triclinic PbFe4SbO8 in P1 by r2SCAN -> net magnetic moment 0.0 μB/atom